compound; symmetry; case; method; remark; isotropic component of the sulfur-33 hyperfine interaction [MHz]; uniaxial hyperfine constant (A∥ − a)/2 of sulfur-33 [MHz]
diamond-cubic germanium; Fd-3m; S_Ge-C_Ge pair, at the measured lattice, charge +1, spin 1/2, about C3v symmetry, nucleus: S with 3 Ge at 2.40 Å, part of the defect, 3.29 Å from the atom with the most spin; r²SCAN on HSE06 geometries; the isotropic part lacks core polarization; 28.6; 1.36
alpha-quartz silica; -; Sn_Si-S_O pair, charge +3, spin 1/2, about C1 symmetry, nucleus: S with 2 O at 1.55 Å, part of the defect and with the most spin; DD-PBE0 on HSE06 geometries; the isotropic part lacks core polarization; 62.2; 86.6
diamond cubic silicon; -; Se_Si-S_Si pair, charge +1, spin 1/2, about C3v symmetry, nucleus: S with 3 Si at 2.29 Å, part of the defect, 2.29 Å from the atom with the most spin; r²SCAN on HSE06 geometries; "probably depends on the cell's size; sensitive to the k-mesh; the isotropic part lacks core polarization"; 113; 1.13
monoclinic HfO2; P21/c; S on O's site next to Sr on Hf's site, charge -1, spin 1/2, on the O site with 3 Hf at a mean 2.08 Å, about C1 symmetry, nucleus: S with 2 O at 2.33 to 2.56 Å, 3 Hf at 2.44 to 2.73 Å and 1 Sr at 2.92 Å, part of the defect and with the most spin; PBEsol on HSE06 geometries; "this charge is never the stable one; the isotropic part lacks core polarization"; 28.4; 55.3